First-principles data

Task: estimate the rev-vdW-DF2 result for (CH3)2NNH2(ads) on Cu(111) (remark: this method missed its lab check on binding energies).
Answer: Gibbs free energy change on adsorption (harmonic) at 200 °C and 10 Pa 0.43 eV, Gibbs free energy change on adsorption (harmonic) at 300 °C and 10 Pa 0.70 eV and Gibbs free energy change on adsorption (harmonic) at 400 °C and 10 Pa 0.96 eV

Q: What does optB88-vdW//rev-vdW-DF2 give for N2H4(ads) on Ir(111) (remark: the same calculation in rev-vdW-DF2 missed its lab check on binding energies)?
A: The Gibbs free energy change on adsorption (harmonic) at 200 °C and 10 Pa is -0.33 eV, the Gibbs free energy change on adsorption (harmonic) at 300 °C and 10 Pa is -0.07 eV and the Gibbs free energy change on adsorption (harmonic) at 400 °C and 10 Pa is 0.18 eV.

Q: What does r2SCAN+rVV10//rev-vdW-DF2 give for CH3NNH adsorbed on Pt(111) (remark: the same calculation in rev-vdW-DF2 missed its lab check on binding energies)?
A: The Gibbs free energy change on adsorption (harmonic) at 200 °C and 10 Pa is -0.65 eV, the Gibbs free energy change on adsorption (harmonic) at 300 °C and 10 Pa is -0.39 eV and the Gibbs free energy change on adsorption (harmonic) at 400 °C and 10 Pa is -0.13 eV.

Q: What does optB88-vdW//rev-vdW-DF2 give for SiH3I/IrSi(011), Si-terminated, axes b < a < c (remark: the same calculation in rev-vdW-DF2 missed its lab check on binding energies; some starts fell apart, so it may be short-lived)?
A: The Gibbs free energy change on adsorption (harmonic) at 200 °C and 10 Pa is 0.57 eV, the Gibbs free energy change on adsorption (harmonic) at 300 °C and 10 Pa is 0.80 eV and the Gibbs free energy change on adsorption (harmonic) at 400 °C and 10 Pa is 1.03 eV.

Q: What does optB88-vdW//rev-vdW-DF2 give for O2 adsorbed on Mo/Si-terminated tetragonal MoSi2(110) (remark: the same calculation in rev-vdW-DF2 missed its lab check on binding energies; some starts fell apart, so it may be short-lived)?
A: The Gibbs free energy change on adsorption (harmonic) at 200 °C and 10 Pa is -1.65 eV, the Gibbs free energy change on adsorption (harmonic) at 300 °C and 10 Pa is -1.40 eV and the Gibbs free energy change on adsorption (harmonic) at 400 °C and 10 Pa is -1.15 eV.

Task: estimate the r2SCAN+rVV10//rev-vdW-DF2 result for CH3CCH adsorbed on the (131) surface of C54-phase TiSi2 with mixed Si/Ti termination (lattice parameters a < b < c) (remark: the same calculation in rev-vdW-DF2 missed its lab check on binding energies).
Answer: Gibbs free energy change on adsorption (harmonic) at 200 °C and 10 Pa -1.62 eV, Gibbs free energy change on adsorption (harmonic) at 300 °C and 10 Pa -1.35 eV and Gibbs free energy change on adsorption (harmonic) at 400 °C and 10 Pa -1.07 eV

Task: estimate the r2SCAN+rVV10//rev-vdW-DF2 result for MoF3 on Mo/N-terminated β-Mo2N(001) (remark: the same calculation in rev-vdW-DF2 missed its lab check on binding energies).
Answer: Gibbs free energy change on adsorption (harmonic) at 200 °C and 10 Pa -3.42 eV, Gibbs free energy change on adsorption (harmonic) at 300 °C and 10 Pa -3.13 eV and Gibbs free energy change on adsorption (harmonic) at 400 °C and 10 Pa -2.84 eV

Q: What does r2SCAN+rVV10//rev-vdW-DF2 give for CH3NH2 adsorbed on Si-terminated NbSi2(10-12) (remark: the same calculation in rev-vdW-DF2 missed its lab check on binding energies; the surface itself rearranges)?
A: The Gibbs free energy change on adsorption (harmonic) at 200 °C and 10 Pa is 0.02 eV, the Gibbs free energy change on adsorption (harmonic) at 300 °C and 10 Pa is 0.27 eV and the Gibbs free energy change on adsorption (harmonic) at 400 °C and 10 Pa is 0.52 eV.

Q: What does r2SCAN+rVV10//rev-vdW-DF2 give for MoOF2(ads) on Mo(321) (remark: the same calculation in rev-vdW-DF2 missed its lab check on binding energies; some starts fell apart, so it may be short-lived)?
A: The Gibbs free energy change on adsorption (harmonic) at 200 °C and 10 Pa is -4.28 eV, the Gibbs free energy change on adsorption (harmonic) at 300 °C and 10 Pa is -3.98 eV and the Gibbs free energy change on adsorption (harmonic) at 400 °C and 10 Pa is -3.68 eV.

Q: What does r2SCAN+rVV10//rev-vdW-DF2 give for Ru(C6H6)(chd) adsorbed on Al-terminated RuAl(100) (chd: 1,3-cyclohexadiene) (remark: the same calculation in rev-vdW-DF2 missed its lab check on binding energies)?
A: The Gibbs free energy change on adsorption (harmonic) at 200 °C and 10 Pa is 0.66 eV, the Gibbs free energy change on adsorption (harmonic) at 300 °C and 10 Pa is 0.92 eV and the Gibbs free energy change on adsorption (harmonic) at 400 °C and 10 Pa is 1.19 eV.

Task: estimate the RPBE//rev-vdW-DF2 result for adsorbed Al(CH3O)(CH3)2 on Al-terminated Al3Ta(110) (remark: the same calculation in rev-vdW-DF2 missed its lab check on binding energies).
Answer: Gibbs free energy change on adsorption (harmonic) at 200 °C and 10 Pa 0.48 eV, Gibbs free energy change on adsorption (harmonic) at 300 °C and 10 Pa 0.78 eV and Gibbs free energy change on adsorption (harmonic) at 400 °C and 10 Pa 1.07 eV

Task: estimate the rev-vdW-DF2 result for Ru(CO)4 on Ru/Si-terminated RuSi(110) (CsCl prototype) (remark: this method missed its lab check on binding energies).
Answer: Gibbs free energy change on adsorption (harmonic) at 200 °C and 10 Pa -1.93 eV, Gibbs free energy change on adsorption (harmonic) at 300 °C and 10 Pa -1.64 eV and Gibbs free energy change on adsorption (harmonic) at 400 °C and 10 Pa -1.36 eV

Task: estimate the rev-vdW-DF2 result for SiI2 adsorbed on Si-terminated PtSi(011) (axes b < a < c) (remark: this method missed its lab check on binding energies).
Answer: Gibbs free energy change on adsorption (harmonic) at 200 °C and 10 Pa -0.95 eV, Gibbs free energy change on adsorption (harmonic) at 300 °C and 10 Pa -0.68 eV and Gibbs free energy change on adsorption (harmonic) at 400 °C and 10 Pa -0.41 eV

Task: estimate the r2SCAN+rVV10//rev-vdW-DF2 result for adsorbed SiBr4 on Si-terminated Mo5Si3(110) (remark: the same calculation in rev-vdW-DF2 missed its lab check on binding energies).
Answer: Gibbs free energy change on adsorption (harmonic) at 200 °C and 10 Pa 0.74 eV, Gibbs free energy change on adsorption (harmonic) at 300 °C and 10 Pa 0.99 eV and Gibbs free energy change on adsorption (harmonic) at 400 °C and 10 Pa 1.24 eV

Q: What does RPBE//rev-vdW-DF2 give for an HEtCp molecule adsorbed on the (10-15) surface of ruthenium (EtCpH: 1-ethylcyclopentadiene) (remark: the same calculation in rev-vdW-DF2 missed its lab check on binding energies)?
A: The Gibbs free energy change on adsorption (harmonic) at 200 °C and 10 Pa is 0.05 eV, the Gibbs free energy change on adsorption (harmonic) at 300 °C and 10 Pa is 0.35 eV and the Gibbs free energy change on adsorption (harmonic) at 400 °C and 10 Pa is 0.64 eV.

Q: What does r2SCAN+rVV10//rev-vdW-DF2 give for Al(Me-amd)(CH3)2 adsorbed on Rh(111) (Me-amd: N,N'-dimethylacetamidinate) (remark: the same calculation in rev-vdW-DF2 missed its lab check on binding energies; some starts fell apart, so it may be short-lived; the slab's lower magnetic state isn't used)?
A: The Gibbs free energy change on adsorption (harmonic) at 200 °C and 10 Pa is -1.31 eV, the Gibbs free energy change on adsorption (harmonic) at 300 °C and 10 Pa is -0.96 eV and the Gibbs free energy change on adsorption (harmonic) at 400 °C and 10 Pa is -0.61 eV.

Q: What does rev-vdW-DF2 give for adsorbed HCN on Ni–Si-terminated NiSi(010) (lattice constants ordered b < a < c) (remark: this method missed its lab check on binding energies)?
A: The Gibbs free energy change on adsorption (harmonic) at 200 °C and 10 Pa is -0.52 eV, the Gibbs free energy change on adsorption (harmonic) at 300 °C and 10 Pa is -0.27 eV and the Gibbs free energy change on adsorption (harmonic) at 400 °C and 10 Pa is -0.02 eV.

Q: What does optB88-vdW//rev-vdW-DF2 give for atomic Br adsorbed on Si-terminated ZrSi2(021) (axes c < a < b) (remark: the same calculation in rev-vdW-DF2 missed its lab check on binding energies)?
A: The Gibbs free energy change on adsorption (harmonic) at 200 °C and 10 Pa is -2.44 eV, the Gibbs free energy change on adsorption (harmonic) at 300 °C and 10 Pa is -2.24 eV and the Gibbs free energy change on adsorption (harmonic) at 400 °C and 10 Pa is -2.03 eV.

Q: What does rev-vdW-DF2 give for Al(CH3)2Cp adsorbed on Al/Ir-terminated IrAl(110) (remark: this method missed its lab check on binding energies)?
A: The Gibbs free energy change on adsorption (harmonic) at 200 °C and 10 Pa is -1.41 eV, the Gibbs free energy change on adsorption (harmonic) at 300 °C and 10 Pa is -1.06 eV and the Gibbs free energy change on adsorption (harmonic) at 400 °C and 10 Pa is -0.72 eV.

Q: What does r2SCAN+rVV10//rev-vdW-DF2 give for CH3C(NH)NH2* on Al/Co-terminated CoAl(110) (remark: the same calculation in rev-vdW-DF2 missed its lab check on binding energies; the slab's lower magnetic state isn't used)?
A: The Gibbs free energy change on adsorption (harmonic) at 200 °C and 10 Pa is -0.64 eV, the Gibbs free energy change on adsorption (harmonic) at 300 °C and 10 Pa is -0.33 eV and the Gibbs free energy change on adsorption (harmonic) at 400 °C and 10 Pa is -0.03 eV.

Q: What does rev-vdW-DF2 give for adsorbed Mo(CO)6 on Si-terminated Mo3Si(110) (remark: this method missed its lab check on binding energies)?
A: The Gibbs free energy change on adsorption (harmonic) at 200 °C and 10 Pa is 0.87 eV, the Gibbs free energy change on adsorption (harmonic) at 300 °C and 10 Pa is 1.12 eV and the Gibbs free energy change on adsorption (harmonic) at 400 °C and 10 Pa is 1.37 eV.

Q: What does rev-vdW-DF2 give for adsorbed Al(CH3)BrCl on Al-terminated Al3Ti(110) (remark: this method missed its lab check on binding energies)?
A: The Gibbs free energy change on adsorption (harmonic) at 200 °C and 10 Pa is -0.49 eV, the Gibbs free energy change on adsorption (harmonic) at 300 °C and 10 Pa is -0.22 eV and the Gibbs free energy change on adsorption (harmonic) at 400 °C and 10 Pa is 0.04 eV.

Q: What does optB88-vdW//rev-vdW-DF2 give for SiH2Br2 adsorbed on Si-terminated TaSi2(10-12) (remark: the same calculation in rev-vdW-DF2 missed its lab check on binding energies; some starts fell apart, so it may be short-lived)?
A: The Gibbs free energy change on adsorption (harmonic) at 200 °C and 10 Pa is 0.43 eV, the Gibbs free energy change on adsorption (harmonic) at 300 °C and 10 Pa is 0.69 eV and the Gibbs free energy change on adsorption (harmonic) at 400 °C and 10 Pa is 0.95 eV.

Q: What does optB88-vdW//rev-vdW-DF2 give for SiF(CH3)3 adsorbed on W(110) (remark: the same calculation in rev-vdW-DF2 missed its lab check on binding energies)?
A: The Gibbs free energy change on adsorption (harmonic) at 200 °C and 10 Pa is 0.54 eV, the Gibbs free energy change on adsorption (harmonic) at 300 °C and 10 Pa is 0.78 eV and the Gibbs free energy change on adsorption (harmonic) at 400 °C and 10 Pa is 1.01 eV.

Q: What does RPBE//rev-vdW-DF2 give for CO adsorbed on Al/Ni-terminated NiAl(110) (remark: the same calculation in rev-vdW-DF2 missed its lab check on binding energies)?
A: The Gibbs free energy change on adsorption (harmonic) at 200 °C and 10 Pa is 0.22 eV, the Gibbs free energy change on adsorption (harmonic) at 300 °C and 10 Pa is 0.44 eV and the Gibbs free energy change on adsorption (harmonic) at 400 °C and 10 Pa is 0.67 eV.

Task: estimate the r2SCAN+rVV10//rev-vdW-DF2 result for Al(iPr-amd)I2 adsorbed on Al-terminated θ-CuAl2(001) (iPr-amd: N,N'-diisopropylacetamidinate) (remark: the same calculation in rev-vdW-DF2 missed its lab check on binding energies; some starts fell apart, so it may be short-lived).
Answer: Gibbs free energy change on adsorption (harmonic) at 200 °C and 10 Pa 0.23 eV, Gibbs free energy change on adsorption (harmonic) at 300 °C and 10 Pa 0.59 eV and Gibbs free energy change on adsorption (harmonic) at 400 °C and 10 Pa 0.95 eV

Q: What does RPBE//rev-vdW-DF2 give for HF adsorbed on Si-terminated CoSi2(111) (remark: the same calculation in rev-vdW-DF2 missed its lab check on binding energies)?
A: The Gibbs free energy change on adsorption (harmonic) at 200 °C and 10 Pa is 0.84 eV, the Gibbs free energy change on adsorption (harmonic) at 300 °C and 10 Pa is 1.03 eV and the Gibbs free energy change on adsorption (harmonic) at 400 °C and 10 Pa is 1.21 eV.

Task: estimate the optB88-vdW//rev-vdW-DF2 result for CH3CH2CH3 adsorbed on N-terminated ε-TaN(10-11) (remark: the same calculation in rev-vdW-DF2 missed its lab check on binding energies).
Answer: Gibbs free energy change on adsorption (harmonic) at 200 °C and 10 Pa 0.41 eV, Gibbs free energy change on adsorption (harmonic) at 300 °C and 10 Pa 0.64 eV and Gibbs free energy change on adsorption (harmonic) at 400 °C and 10 Pa 0.87 eV

Task: estimate the r2SCAN+rVV10//rev-vdW-DF2 result for the TiI4 adsorbate on the Si termination of TiSi(210) (axis convention b < c < a) (remark: the same calculation in rev-vdW-DF2 missed its lab check on binding energies).
Answer: Gibbs free energy change on adsorption (harmonic) at 200 °C and 10 Pa -1.68 eV, Gibbs free energy change on adsorption (harmonic) at 300 °C and 10 Pa -1.40 eV and Gibbs free energy change on adsorption (harmonic) at 400 °C and 10 Pa -1.13 eV

Task: estimate the r2SCAN+rVV10//rev-vdW-DF2 result for BH2OC(CH3)(CHC(CH3)(O)) on Co(0001) (remark: the same calculation in rev-vdW-DF2 missed its lab check on binding energies).
Answer: Gibbs free energy change on adsorption (harmonic) at 200 °C and 10 Pa -0.53 eV, Gibbs free energy change on adsorption (harmonic) at 300 °C and 10 Pa -0.22 eV and Gibbs free energy change on adsorption (harmonic) at 400 °C and 10 Pa 0.09 eV

Q: What does r2SCAN+rVV10//rev-vdW-DF2 give for (CH3)3CNH2 adsorbed on N/Ti-terminated TiN(100) (remark: the same calculation in rev-vdW-DF2 missed its lab check on binding energies)?
A: The Gibbs free energy change on adsorption (harmonic) at 200 °C and 10 Pa is 0.11 eV, the Gibbs free energy change on adsorption (harmonic) at 300 °C and 10 Pa is 0.37 eV and the Gibbs free energy change on adsorption (harmonic) at 400 °C and 10 Pa is 0.62 eV.

Q: What does optB88-vdW//rev-vdW-DF2 give for Ni(iPr-amd)2 adsorbed on Ni-terminated δ-Ni2Si(100) (axes b < a < c) (iPr-amd: N,N'-diisopropylacetamidinate) (remark: the same calculation in rev-vdW-DF2 missed its lab check on binding energies)?
A: The Gibbs free energy change on adsorption (harmonic) at 200 °C and 10 Pa is -1.65 eV, the Gibbs free energy change on adsorption (harmonic) at 300 °C and 10 Pa is -1.28 eV and the Gibbs free energy change on adsorption (harmonic) at 400 °C and 10 Pa is -0.92 eV.